First-principles data

| compound | symmetry | system | functional | remark | result |
|---|---|---|---|---|---|
| an isolated pair of neutral B and Rh atoms | - | lowest electronic state found, the interaction energy over the bare nuclei's repulsion | scalar-relativistic r2SCAN | not checked against measurements | Coulomb screening function at an internuclear distance of 0.9 Å 0.0136; Coulomb screening function at an internuclear distance of 1 Å 0.00789; Coulomb screening function at an internuclear distance of 1.1 Å 0.00406; Coulomb screening function at an internuclear distance of 1.2 Å 0.00149; Coulomb screening function at an internuclear distance of 1.3 Å -0.000245; Coulomb screening function at an internuclear distance of 1.4 Å -0.00140 |
| a-In-Zn-O (cation ratio In:Zn = 2:1) | - | O atom (neighbours Zn at 1.86 Å (which has 4 O), In at 2.04 Å (5 O), In at 2.13 Å (6 O); 2.33 Å from the defect) at an O vacancy holding two H (charge +1; as two H on metals; the missing O was bonded to 3 In and 1 Zn; nearest metals In at 2.2 Å, In at 2.2 Å, In at 2.5 Å, Zn at 2.6 Å and In at 3.3 Å) | r2SCAN | a learned potential made the glass; the structure isn't a minimum in HSE06; this form is never the stable one in HSE06 | s-orbital spin population in the atom's PAW sphere 0.004 electrons; np↑ − np↓ within the atomic PAW sphere 0.113 electrons |
| polar orthorhombic (Pca21) HfO2 with Zr on 50% of the cation sites | - | mechanically free, single Hf16Zr16O64 SQS, monodomain, long axis as 1, polarization as 3, sign of P taken from the fluorite reference | r2SCAN | not checked against measurements | elastic modulus C44 92 GPa; elastic modulus C55 89 GPa; elastic modulus C66 130 GPa |
| Cl atom elimination from SbCl2(SH) upon gas-phase electron capture to leave the SbCl(SH)⁻ anion | - | - | CCSD(T)//ωB97X-D3(BJ) | not checked against measurements | Eth (thermochemical, 0 K) 1.41 eV |
| amorphous Al2O3 with 2.7 oxygen atoms per nm² of its clean surface exchanged for chlorine at 2 Cl per O | - | 1.11 nm² supercell | r2SCAN+rVV10 | a rebuilt layer, which a real surface needn't reach; one patch of a glass that a learned potential made | mean atoms-in-molecules (AIM) charge by Bader partitioning for added Cl with Al coordination number 1 -0.82 e; mean Cl-Al bond length for added Cl bonded to 1 Al 2.116 Å |
| clean Pt(111) compared with amorphous HfO2 with an OH density of 6.7 nm⁻² | - | initial uptake of tetrakis(dimethylamido)hafnium after the inhibitor acetylacetone (enol) (100 Pa; a layer with a one-molecule gap in each cell wherever it stays), partial pressure of the precursor: 10 Pa | transition-state theory on optB88-vdW//r2SCAN+rVV10 (no better than guessing on published processes) | r2SCAN+rVV10 missed its lab check on sticking probabilities; first steps on ideal surfaces, not a film's selectivity; one patch of a glass that a learned potential made; the limits are for a further step that takes 1 s or no time; this approach missed its lab check on selectivity; uptake on HfO2 is rough; uptake on Pt(111) may be too high | lower estimate of log10 of the relative uptake rate, Pt(111) vs. HfO2, at T = 150 °C 4.8; lower estimate of log10 of the relative uptake rate, Pt(111) vs. HfO2, at T = 250 °C 5.0; lower estimate of log10 of the relative uptake rate, Pt(111) vs. HfO2, at T = 350 °C 4.3; upper bound on log10 of the uptake-rate ratio, Pt(111) to HfO2, at 150 °C 15.4; upper bound on log10 of the uptake-rate ratio, Pt(111) to HfO2, at 250 °C 13.7; upper bound on log10 of the uptake-rate ratio, Pt(111) to HfO2, at 350 °C 11.6 |
| a-In-Zn-O (cation ratio In:Zn = 1:1) | - | O atom (bonded to 4 In; 3.37 Å from the defect) at interstitial H (charge -1; as H on metal; nearest metals Zn at 1.6 Å, In at 1.9 Å, Zn at 2.4 Å, Zn at 2.7 Å and In at 2.8 Å) | HSE06 on r2SCAN geometries | such values missed their lab check; a learned potential made the glass; usually not the lowest form at this charge | ¹⁷O quadrupole coupling constant (C_Q) 3.13 MHz |
| an N vacancy near the interface of Si2N2O on Si(001) | - | 3.2 Å into the amorphous Si2N2O from interface 2, at a site bonded to 3 Si | HISS | one site in one model; the same calculation in HSE06 missed its lab check | Fermi energy relative to the Si VBM at which charge states +1 and -1 are equally stable 1.33 eV |
| Si(OEt)4 adsorbed on Si(100)-(2×1), with one Cl on each dimer atom | - | adsorbed as the whole molecule, 0.85 per square nanometre | r2SCAN+rVV10 | - | Q_Bader(adsorbate), net 0.00 e; E_vac(after adsorption) − E_vac(before adsorption) -0.09 eV |
| CH2C + O → CHC + OH reaction with all species adsorbed on Co(0001) | - | - | harmonic transition-state theory on rev-vdW-DF2 | this method missed its lab check on barriers | log10 of the forward rate coefficient in s⁻¹ per surface site at 200 °C, for unit coverages of the reactants 0.1; log10 of the forward rate coefficient in s⁻¹ per surface site at 300 °C, for unit coverages of the reactants 2.4; log10 of the forward rate coefficient in s⁻¹ per surface site at 400 °C, for unit coverages of the reactants 4.0; 300 °C reverse rate constant per site at unit coverages, log10(k/s⁻¹) 2.9 |
| bulk PbF2 | Fm-3m | etch reaction PbF2(s) + CH4(g) → PbF(CH3)(g) + HF(g) | HSE06-D3(BJ)//r2SCAN+rVV10 | only r2SCAN+rVV10 has a lab check's verdict | ΔE_overall per atom removed 3.91 eV |
| clean (0001) surface of ruthenium | - | reaction Ru(EtCp)(dmpd) → C14H19Ru* + H* (by C-H scission; Ru(EtCp)(dmpd) = (2,4-dimethylpentadienyl)(ethylcyclopentadienyl)ruthenium) at a full inhibitor layer of acetic acid (bound by AcOH → C2H3O2* + ½ H2; 7.6 per nm²), less one molecule per cell,, surface cell area 1.57 nm² | r2SCAN+rVV10 | - | Bader atomic charge of the Ru atom taking part in the reaction, at the transition state 0.09 e; Bader atomic charge of the C atom taking part in the reaction, at the transition state -0.07 e; Bader atomic charge of the H atom taking part in the reaction, at the transition state -0.18 e |
| gaseous MoF2(NH2)⁺ | - | triplet, cation of: amidodifluoromolybdenum | ωB97M-V//ωB97X-D3(BJ) | the singlet is spin-contaminated, so the true gap is probably about twice this | ΔE_elec(singlet − triplet) 0.27 eV |
| gas-phase reaction Bi(NEt2)3 + NH3 → Bi(NH2)(NEt2)2 + HNEt2 | - | - | r2SCAN-D4//PBE0-D3(BJ) | not checked against measurements | enthalpy of reaction at 298 K 1.8 kJ/mol |
| CH3N(CH3)CH2CN(CH3)CH3 + O → CH3N(CH2)CH2CN(CH3)CH3 + OH reaction with all species adsorbed on Ni(111) | - | - | rev-vdW-DF2 | not checked against measurements | reaction energy at infinite separation of the adsorbed species 0.10 eV |
| amorphous In-Ga-Zn oxide (In:Ga:Zn = 5:1:3) | - | O atom (bonded to 2 In and 1 Zn; 2.59 Å from the defect) at interstitial H (charge +1; as a hydroxyl; nearest metals Zn at 2.3 Å, Zn at 2.6 Å, In at 2.6 Å, In at 2.6 Å and Ga at 2.8 Å) | r2SCAN | not checked against measurements; a learned potential made the glass; without the cell's charged background, about 0.2 eV higher per unit of positive charge; with the core hole its sign may differ | initial-state ΔBE(O 1s) vs. the O mean in the defect-free film -0.51 eV; initial-state contribution to the O 1s binding energy shift, referenced to the same atom with no defect present 0.10 eV |
| TaSi2 | P6222 | Ta vacancy | PBEsol + transition-state theory with r2SCAN vibrations | the same calculation in r2SCAN missed its lab check on diffusion in compounds; a lower path may exist | lg D of the migrating defect in the [001] direction (c axis), D in cm² s⁻¹, 300 °C -44.6 |
| EI fragmentation SnF4(AsH3) + e⁻ → [AsH3]⁺ + SnF4 + 2e⁻ (gas phase) | - | - | PBE0-D3(BJ)//ωB97X-D3(BJ) | not checked against measurements | Eth (thermochemical, 0 K) 10.17 eV |
| layered hexagonal AlN alloyed with Sc (8.33% of the cation sublattice), flat layers imposed | - | pinned to the wurtzite polymorph's (0001) surface mesh, biaxial in-plane strain of +3%, cation disorder from a single Al44Sc4N48 SQS | r2SCAN+rVV10 | not checked against measurements | cell parameter a 3.236 Å; lattice parameter c 4.276 Å |
| silicon on the hafnium sublattice at the 90-degree head-to-tail (011) domain wall in Pca21-phase Hf0.5Zr0.5O2 | - | a twin that exchanges b and c, by the operation (a,c,b), cations ordered in planes that alternate along a, charge 0, defect at (0, 0, 0) of the non-polar parent's cell, one defect per 75 Å² of wall, wall moving with oxygen staying in its cation tetrahedron | PBEsol on r2SCAN+rVV10 geometries | not checked against measurements | ΔE‡ for motion of the undefected domain wall, same area of wall 0.068 eV |
| zinc-blende-type AlN alloyed with Sc at a cation fraction of 12.5% | - | unstressed, disorder represented by a single Al42Sc6N48 quasirandom cell | r2SCAN+rVV10 | - | Bader charge of Al (average) 2.49 e; Bader charge of Sc (average) 1.87 e; Bader charge of N (average) -2.41 e |
| a-Si3N4 with 4.3 NH2/nm² and 4.3 NH/nm² | - | reaction [C5H7O2]* + Mo(NtBu)2(NMe2)2 → NMe2* + [C5H7O2]Mo(NtBu)2(NMe2) (Mo(NtBu)2(NMe2)2 = bis(tert-butylimido)bis(dimethylamido)molybdenum) at a full inhibitor layer of acetylacetone (enol) (bound by Hacac + NH2* → C5H7O2* + NH3; 3.4 per nm²), less one molecule per cell,, 1.16 nm² supercell, gas pressure 10 Pa | transition-state theory on r2SCAN+rVV10 | not checked against measurements; crowded by its periodic images; from a constrained structure, not a true saddle; its edge-sharing tetrahedra may be unusually reactive; one patch of a glass that a learned potential made; the slab has a lower form; with estimated vibrations | log10 A (s⁻¹), reaction from the adsorbed state, 250 °C 10.7; log10 of the forward rate constant from the adsorbed state (s⁻¹) at 250 °C -32.1 |
| pristine molybdenum (110) substrate | - | O atom (in CO; bonded to C, and to 2 Mo of the surface) of the adsorbed product of the step Ru(dmbd)(CO)3 → Ru(dmbd)(CO)2* + CO* (dmbd = 2,3-dimethylbutadiene), surface concentration Γ = 0.89 nm⁻² | PBEsol ΔSCF on r2SCAN+rVV10 geometries | not checked against measurements; the product may have lower forms | O 1s binding energy shift vs. C-bonded O in gaseous Ru(dmbd)(CO)3 after adding the work function of the surface without the adsorbate -2.65 eV |
| the gas-phase dissociative ionization e⁻ + MoBr(CO)3 → MoBr(CO)2 + CO⁺ + 2 e⁻ | - | - | B2GP-PLYP-D3(BJ)//ωB97X-D3(BJ) | not checked against measurements; a ground state's spin is unsure | Eth (thermochemical, 0 K) 16.16 eV |